{"compound": "defect-free O site near the all-amorphous interface of Al2O3 on InGaZnO4", "system": "2.4 Å into the amorphous InGaZnO4 from interface 1, total charge +1, reaction: O-H → H on another O, sought towards the channel's middle", "method": "hybrid DFT (HSE06)", "remark": "one path at one site in one model; may include a change elsewhere in the stack; the products have a lower arrangement; not checked against measurements", "barrier height for the reverse reaction [eV]": 0.28, "ΔE = E_final − E_initial [eV]": -0.07}
{"compound": "regular Si-O bond near the a-ZrO2/a-SiO2 interface", "system": "1.4 Å into the amorphous SiO2 from interface 1, total charge 0, reaction: Si-O + H2 → Si-H + H-O", "method": "DFT (r2SCAN)", "remark": "one path at one site in one model; the products have a lower arrangement; not checked against measurements", "barrier height for the reverse reaction [eV]": 1.01, "ΔE = E_final − E_initial [eV]": 2.97}
{"compound": "OH-covered SiO2 (0001) surface (α-quartz model) with 9.7 silanediol-type hydroxyls per nm², counted as OH", "system": "etch step (*O)2Si(OH)2 + HF(g) + HF(g) → (*O)SiF(OH)2 + *OH + HF(g) (HF breaking the Si-O back bond, with a second HF as the proton's relay), periodic surface cell, 1.44 nm² in area", "method": "rev-vdW-DF2//r2SCAN+rVV10", "remark": "r2SCAN+rVV10 missed its lab check on barriers; a higher saddle may lie on the way; a lower path may exist; the saddle covers only a later part of the step; the saddle covers only part of the step", "energy barrier of the back reaction from the adsorbed products [eV]": 0.57}
{"compound": "OH/NH-terminated β-Si3N4(0001) (6.0 OH/nm², 6.0 NH/nm²)", "system": "etch step (*N)2SiF2 + HF(g) + NH3(g) → (*N)SiF3 + *NH + NH3(g) (HF breaking the Si-N back bond, with NH3 as the proton's relay; once the site has reacted with 1 HF; the site also has a dative bond to *NH2), simulation box with 1.50 nm² in-plane area", "method": "RPBE//r2SCAN+rVV10", "remark": "r2SCAN+rVV10 missed its lab check on barriers; a higher saddle may lie on the way; a lower path may exist; the saddle covers only a later part of the step; the saddle covers only part of the step; the surface is metastable, as it has a lower form", "energy barrier for the back reaction from the adsorbed product complex [eV]": 1.18}